Simulation summary

FrNaPo [P4/nmm] / r2SCAN+rVV10 / average electron effective mass 0.17 m₀
Sr3Ga3SbSi2O14 [P321] / r2SCAN meta-GGA / average electron effective mass 0.45 m₀
Tl4V2O7 [P-3m1] / r2SCAN meta-GGA / average electron effective mass 1.80 m₀
Ag2TeSeS2 [Cc] / r2SCAN meta-GGA / average electron effective mass 0.51 m₀
Y2ZnNiO6 [R-3] / r2SCAN+U / average electron effective mass 2.00 m₀
Ba2La2Ge4O13 [C2/c] / r2SCAN meta-GGA / average electron effective mass 0.47 m₀
Cs3CrO4 [C2] / r2SCAN+U / average electron effective mass 10.00 m₀
Cs2LiNbS4 [P-1] / r2SCAN+rVV10 / average electron effective mass 2.30 m₀
K2SiH5F [I4mm] / r2SCAN meta-GGA / average electron effective mass 0.59 m₀
C19H20O4 [P1] / r2SCAN+rVV10 / average electron effective mass 29.00 m₀
BaTiS3 [P21/m] / r2SCAN+rVV10 / average electron effective mass 0.94 m₀
Cs2KSn2F7 [C2/m] / r2SCAN meta-GGA / average electron effective mass 0.68 m₀
Cd2PaVO6 [R3] / r2SCAN meta-GGA / average electron effective mass 0.94 m₀
C5H8N4O3 [P21] / r2SCAN+rVV10 / average electron effective mass 3.60 m₀
Bi3SnO7 [C2221] / r2SCAN meta-GGA / average electron effective mass 4.10 m₀
Cs2Ag2SnTe4 [Fmm2] / r2SCAN+rVV10 / average electron effective mass 0.46 m₀